Simulation summary

## wurtzite GaN (P63mc, hexagonal), pair made of a substitutional iron impurity at the gallium site and a substitutional scandium impurity at the gallium site, charge 0, spin 5/2, about C1 symmetry, nucleus: Ga with 4 N at 1.93 to 1.96 Å, 3.24 Å from the atom with the most spin
PBEsol on HSE06 geometries results
remark: the isotropic part lacks core polarization
⁶⁹Ga isotropic hyperfine coupling: 11.5 MHz
⁶⁹Ga anisotropic hyperfine parameter b (A∥ = a + 2b): 1.23 MHz